Computed values

r2SCAN+rVV10 gives NdSBr (P2_1/c, #14) a density ρ of 5.05 g/cm³ and a formation energy ΔEcp relative to the most competing phases of -4 meV per atom. As measured, it has a density of 5.1 g/cm³ (monoclinic, X-ray density).
G₀W₀@r2SCAN (with r2SCAN's spin-orbit coupling added) gives Zn3BeTe4 (I-42m, #121) a computed minimum direct band gap (G0W0+SOC) of 2.83 eV and a lowest direct bandgap relative to the fundamental bandgap (one-shot GW with spin-orbit interaction) of 0.00 eV.